YPt3Cu6Au3 (Imm2)
functional: DFT-LDA
compression modulus: 192 GPa

cubic intermetallic MnBe (Pm3̄m)
functional: r2SCAN meta-GGA
compression modulus: 147 GPa

rhombohedral sodium strontium oxide Na₂Sr₃O₄ (R3̄m)
functional: r²SCAN+rVV10
compression modulus: 82 GPa

vaterite CaCO3 (C2/c)
functional: r2SCAN meta-GGA
compression modulus: 72 GPa
experiment: CaCO3 (calcite, R-3c): bulk modulus = 70 GPa (from single-crystal elastic constants)

hexagonal calcium copper gallium phosphide Ca₂CuGa₂P₃ (P6̄m2)
functional: r2SCAN meta-GGA
compression modulus: 74 GPa

rhombohedral sodium actinium cadmium oxide NaAc₃CdO₆ (R3m)
functional: r2SCAN meta-GGA
compression modulus: 94 GPa

wadeite-type HfRb₂Si₃O₉
functional: r2SCAN meta-GGA
compression modulus: 71 GPa

trigonal thorium zirconium beryllium silicide ThZrBe₂Si₂ (P3̄m1)
functional: r2SCAN meta-GGA
compression modulus: 128 GPa